Within DFT-PBEsol, TiGaRuIr (P3m1) (3:3 superlattice) is found to have an elastic Debye temperature of 419.3 K. Within PBEsol+SOC, InB2 (P6/mmm) is found to have a density of states within about 0.4 eV of the Fermi level of 0.266 states/eV per atom. V₃Al (Pm3̄n) was studied in PET-OMat-S (machine-learned potential), where its volume equals 13.9 Å³ per atom. Within TASK, ErVS₄ (I4₁/amd) is found to have a largest spin moment on one atom of 2.822 μB. Fe₃Pd₂Pt₂Ni (I4mm) (1:1 superlattice) was studied in rVV10, where its magnetic moment equals 1.39 μB per atom. Within DFT-r2SCAN, Sc₄Ru₂LiCu (P4/nmm) (2:2 superlattice) is found to have a volume of 16.9 Å³ per atom. Within DFT-HSE06, CeSnO₄ (P4/mmm) (1:1 superlattice) is found to have a formation energy of -2.41 eV per atom. Within HISS, LaVN₂ (P4/mmm) is found to have a theoretical band gap of 0.00 eV. Cu₂AuGaSe₂S₂ (Fmm2) (1:1 superlattice) was studied in DFT-HSE06, where its theoretical band gap equals 0.00 eV. Fe₂NiGa (F4̄3m) was studied in TPSS, where its formation energy equals -0.22 eV per atom. Within PET-OMat-S (machine-learned potential), SrCaMg₂Cu₄ (P4/mmm) (2:2 superlattice) is found to have a formation energy of -0.03 eV per atom. Pd4TeS (P-3m1) (2 + 2 superlattice) was studied in DFT-r2SCAN, where its density equals 9.085 g/cm³, its mean distance to the nearest neighbour equals 2.584 Å, its lattice constant a equals 3.716 Å, its lattice constant c equals 17.89 Å, its mean distance from Te to its 6 nearest neighbours equals 2.653 Å and its mean distance from S to its 6 nearest neighbours equals 2.533 Å. Within TASK, a 2D form of LaFI₂ (180°-twisted bilayer, I-on-La stacking) is found to have an ionization energy of 6.96 eV. Within r²SCAN+SOC, Zr2Al (Cmcm) is found to have a density of states within about 0.4 eV of the Fermi level of 0.848 states/eV per atom. CaWO4 (I41/a) was studied in DFT-r2SCAN, where its formation energy equals -2.87 eV per atom. When it is measured, the formation enthalpy is -1645.2 kJ/mol (scheelite, 298.15 K). LaAuInGa₂ (Imm2) was studied in HISS, where its volume equals 22.0 Å³ per atom.